First-principles data

We ran r2SCAN on Se substituting for As in BaAgAs (P63/mmc) (1 in 8) and found that its lattice constant a is 4.630 Å, its lattice constant c is 9.041 Å, its mean distance from the doped site to its 3 nearest neighbours is 2.826 Å and its change in volume per atom is 0.620 %.
We ran LDA on GaInAsBi (P3m1, No. 156) and found that its lattice constant a is 4.333 Å, its lattice constant c is 7.135 Å, its density is 6.706 g/cm³, its mean distance to the nearest neighbour is 2.554 Å and its shortest distance between two atoms is 2.448 Å.
When a (0001)-oriented surface of ScCd3 (P6_3/mmc, No. 194) (thickness t = 4.9 Å) is calculated with PBE, the work function is 3.99 eV.
When TaW2 (Fmmm) is calculated with PBE, the density of states within about 0.2 eV of the Fermi level is 0.444 states/eV per atom and the mean Fermi velocity is 7.829 10⁵ m/s.
When a (110)-oriented surface of MnPd2Li (Fm-3m, No. 225) (thickness t = 6.4 Å) is calculated with r2SCAN, the work function is 4.22 eV.
We ran PBEsol on ScInGaAlSe6 (R3, No. 146) and found that its calculated band gap is 0.75 eV.
We ran PBEsol on a (110)-oriented surface of anatase (titanium dioxide) (thickness t = 5.3 Å) and found that its surface energy is 1.06 J/m². Experiment gives TiO2 (anatase, I41/amd) a mean surface energy of 0.7 J/m².
When a two-dimensional (2D) nanosheet of PtSeTe (P3m1, No. 156) (1-layer) is calculated with PBE+D3(BJ) (remark: doubtful), the ionization potential is 4.76 eV.